{"compound": "Fe2CoPt3(110) surface", "space_group": "P2/m, #10", "system": "9.2 Å thick film", "method": "HISS", "computed electronic band gap [eV]": 0.00}
{"compound": "LaPt4Ge12", "space_group": "Im-3", "system": "neutral Ge interstitial, 34-atom cell, from the pure elements", "method": "HSE06", "remark": "doubtful: it includes the strain energy of another functional's geometry", "defect formation energy [eV]": 0.95}
{"compound": "LiLuC2O6", "space_group": "R-3, #148", "system": "mercury dopant on a lithium site, 1-in-4 replacement", "method": "r²SCAN+D4", "substitutional energy [eV]": 5.71}
{"compound": "LaAu(001) surface", "space_group": "Pnma, #62", "system": "8.9 Å thick film", "method": "PET-MAD-S 1.6 (machine-learned potential)", "surface energy σ [J/m^2]": 1.06}